{"formula": "BaGaH₅", "sg": "P6₃/m, #176", "xc": "r2SCAN", "volume [Å³ per atom]": 13}
{"formula": "CsNa₂AsS₄", "sg": "I4̄2m, #121", "xc": "r²SCAN, of the electrons alone, at long wavelengths", "birefringence": 0.016, "refractive index": 1.895}
{"formula": "PtAlSi", "sg": "Pnma", "case": "wavelength: 633, thickness: 10", "xc": "PBE, for the best-conducting or the mean polarisation", "energy of the lowest plasmon for the best-conducting or the mean polarisation [eV]": 19.83}
{"formula": "Lu₂CoBe₂B₆", "sg": "Cmmm, #65", "xc": "r²SCAN, from the optical spectrum", "plasma energy of the free electrons [eV]": 4.71}